Calculated properties

rev-vdW-DF2 gives the transition state for diffusion of O into the Ru(0001) surface (the most weakly bound atom of an adsorbed layer of 5.2 O atoms/nm² (3 per cell), with the others left on the surface, between its most stable site on the surface and that up to 2.15 Å deep) a maximum displacement d_max of any host atom in response to all O in the supercell of 1.16 angstrom and a host deformation energy E_def (per cell, all O atoms combined) of 2.95 eV.
CCSD(T)//ωB97X-D3(BJ) gives the removal of NCO from gaseous AsCl2(NCO) to leave AsCl2 (remark: not checked against measurements) a bond dissociation energy D_0 of 3.29 eV.
transition-state theory on ωB97M-V//r²SCAN+rVV10 gives the reaction Si2H6(g) → SiH3* + SiH3* (dissociative adsorption) at the two atoms of one dimer (bare Si and bare Si) on strained Si0.5Ge0.5(001)-(2×1):H, lattice-matched in plane to Si (−2.0%), with the reaction site excluded from the H coverage (2.36 nm² cell) (remark: r2SCAN+rVV10 missed its lab check on barriers; a lower path may exist; one random arrangement of the alloy) a log10 k_ads→TS (k in s⁻¹) at 800 °C of 8.7 and a log10 k_ads→TS (k in s⁻¹) at 1000 °C of 9.3.
transition-state theory on rev-vdW-DF2//r²SCAN+rVV10 gives the reaction [C5H9O2]* + MoCl5 → Cl* + [C5H9O2]MoCl4 at a full inhibitor layer of pivalic acid (bound by tBuCOOH + OH* → C5H9O2* + H2O; 2.8 per nm²) on amorphous SiO2 with 4.1 OH per nm² (1.45 nm² cell, gas at 10 Pa) (remark: not checked against measurements; an unconfirmed saddle; one patch of a glass that a learned potential made; the slab has a lower form; with estimated vibrations) a log10(r_net / s⁻¹) per site at 250 °C, competing reactions neglected of -3.0, a log10(r_net / s⁻¹) per site at 400 °C, competing reactions neglected of -2.5 and a log10(r_net / s⁻¹) per site at 550 °C, competing reactions neglected of -2.1.
ωB97M-V//r²SCAN+rVV10 gives AlMe3 adsorbed on bare anatase TiO2(001) (coverage 0.78 per nm², reacted: split into AlCH3 (on O) and 2 × CH3 (on Ti), 2 Al-C bonds opened) (remark: not checked against measurements; the real surface's reconstruction is left out; counts from the monomer, though the vapour can be largely dimers; other products may be lower) a reactive adsorption energy from the gas (negative if exothermic) of -4.18 eV.
DFT (r2SCAN) predicts that an In atom (with a share of the trapped electrons; neighbours O at 2.17, 2.22, 2.23 and 2.27 Å; nearest metal Ga at 2.73 Å; 1.53 Å from the defect) at an O vacancy (charge 0; the missing O was bonded to 2 In and 1 Ga; nearest metals In at 1.5 Å, Ga at 1.7 Å, In at 2.5 Å, Zn at 3.2 Å and In at 3.5 Å) in low-density non-crystalline InGaZnO4 (mass density 5.53 g/cm³) (remark: such values missed their lab check, which had only other elements; a learned potential made the glass) has a ¹¹⁵In nuclear quadrupole coupling constant (C_Q) of -158 MHz and an asymmetry parameter of the nuclear quadrupole interaction of 0.50.
r²SCAN with HSE06 band edges gives Cu_C in β-carborundum (remark: an unsure finite-size correction; this method missed its lab check on levels) a ZPL position for electron capture by a center of charge +3 of 1.20 eV, a Franck–Condon shift for electron capture at charge +3 of 0.74 eV, a mean phonon energy ħω for electron capture at q = +3 of 28 meV and a configuration-coordinate crossing-point barrier for electron capture by the +3 charge state of 0.07 eV.
PBE0-D3(BJ)//ωB97X-D3(BJ) gives the reactant complex of the gas-phase abstraction SiH(CH3)3 + O → SiH(CH2)(CH3)2 + OH (triplet) (remark: not checked against measurements) a relative enthalpy ΔH at 298 K (isolated reactants taken as zero) of -9.3 kJ mol⁻¹.
transition-state theory on PBE0-D3(BJ)//ωB97M-V predicts that the gas-phase reaction Zr(NMe2)3(StBu) → Zr(NMe2)3(SH) + Me2C=CH2 (remark: not checked against measurements) has a log10 of the high-pressure-limit unimolecular rate constant k∞ in s⁻¹ at 200 °C of -9.9, a log10 of the high-pressure-limit unimolecular rate constant k∞ in s⁻¹ at 300 °C of -5.6 and a log10 of the high-pressure-limit unimolecular rate constant k∞ in s⁻¹ at 400 °C of -2.7.
DD-r²SCAN predicts that Nb_Al in α-aluminium oxide (in its lowest form at each charge) (remark: the supercell may bias an open shell's anisotropy; not checked against measurements) has a lowest eigenvalue of the elastic dipole tensor in charge state 0 (positive for lattice expansion) of 16.0 eV, an intermediate principal elastic dipole component, charge 0 (sign convention: positive = expansive) of 19.6 eV and a highest principal component of the elastic dipole tensor, P_max (charge state 0, positive for expansion of the host) of 19.6 eV.
hybrid DFT (HSE06) gives Gd-doped polar orthorhombic Hf0.25Zr0.75O2 (Pca2₁) with Gd on 12.5% of cation sites and charge-compensating vacancies on 3.12% of O sites (stress-free, one quasi-random Zr21Hf7Gd4O62 cell) (remark: not checked against measurements; the polar phase is strongly distorted; a more distorted form of the stress-free polar phase is lower; uncertain, as one strain is very soft) a K_VRH of 179 GPa and a Hill-averaged shear modulus of 65 GPa.
ωB97M-V//ωB97X-D3(BJ) predicts that the gas-phase dissociation SiCl(NHMe)⁺ → Si(NHMe)⁺ + Cl (remark: not checked against measurements) has a dissociation energy at 0 K of 2.25 eV.